First-principles data

## Zr3O (P-31c, trigonal)
WC results
remark: doubtful: it includes the strain energy of another functional's geometry
enthalpy of formation: -1.5 eV/atom

## InGa2AlS6 (C2/c, monoclinic)
HSE06 results
enthalpy of formation: -0.8 eV/atom

## Y6Bi5Te (C2/m, monoclinic)
r2SCAN results
enthalpy of formation: -1.2 eV/atom

## Y8InSe4 (I4/m, tetragonal)
PBEsol results
enthalpy of formation: -1.2 eV/atom